Simulation summary

| Formula | Symmetry | Case | Method | Remark | Result |
|---|---|---|---|---|---|
| Ga₂NAs | P3m1, trigonal | - | DFT (PBEsol) | - | density of states within about 0.2 eV of the Fermi energy 0.135 states/eV per atom |
| WC-type ZrTe | - | (11-20) surface, 15.2 Å slab | DFT (PBEsol) | - | work function φ 3.73 eV |
| HfNbVTiO8 | Pmmm | - | DFT (PBE) | doubtful: it includes the strain energy of another functional's geometry | excess enthalpy over a mechanical mixture of Pmmm HfNb₂TiO₈ and Pmmm HfV₂TiO₈ -39.03 meV/atom |
| MgZn₅O₆ | P31m, trigonal | (10-10) surface, 4.9 Å slab | HSE06@PBE | - | calculated band gap Eg 3.57 eV |
| PbSiGe₂ | P-4m2, tetragonal | - | DFT (PBE) | - | calculated band gap Eg 0.00 eV |
| FeNiSi₄ | R-3m, rhombohedral | (11-20) surface, 3.8 Å slab | DFT (PBE) | doubtful | density of states within about 0.2 eV of the Fermi energy 0.508 states/eV per atom |
| CdPb | P-6m2, hexagonal | - | DFT (PBEsol) | - | volume 26.1 Å^3/atom |
| ordered Mg₀.₄Zn₀.₆Te | R3m, rhombohedral | (010) surface, 8.7 Å slab | r²SCAN+D4 | - | conduction band minimum below the vacuum level 3.02 eV |
| W5Mo2 | C2/m | (001) surface, 10.5 Å film | DFT (PBE) | - | density of states within about 0.2 eV of the Fermi energy 0.799 states/eV per atom |
| Sr₂GaVO₆ | Fm-3m, cubic | neutral Ga_V, 40 atoms/cell | DFT (PBE) | - | calculated largest energy gap near the Fermi level 1.438 eV; calculated energy gap between occupied and unoccupied states 0.000 eV |
| LaAu₂Sn | Fm-3m, cubic | - | DFT (PBE) | - | unit-cell parameter a 7.264 Å; calculated density 11.29 g/cm³; average nearest-neighbor distance 3.145 Å; shortest interatomic distance d_min 3.145 Å |
| PtCu | P4mm, tetragonal | (110) surface, 7.7 Å slab | DFT (PBE) | - | work function φ 5.23 eV |
| α-Si₃N₄ | P31c, trigonal | B_Si (site 2 of 2), site fraction 1/12 | DFT (PBEsol) | doubtful | total magnetic moment per cell 0.449 μ_B; highest spin magnetic moment among all atomic sites 0.034 μ_B |
| RuNi₂Si₆ | Immm, orthorhombic | (001) surface, 5.8 Å slab | DFT (r2SCAN) | doubtful: it includes the strain energy of another functional's geometry | surface energy per unit area 1.78 J m-2 |
| TiVSiGe | Pm, monoclinic | ε_biaxial = -0.8%, strain plane (010) in the ordered-cell basis | DFT (PBE) | - | density of states within about 0.4 eV of the Fermi energy 0.683 states/eV per atom |
| InAl₂P₃ | P3m1, trigonal | (11-20) surface, 4.0 Å slab | DFT (PBEsol) | - | conduction band minimum below the vacuum level 3.79 eV |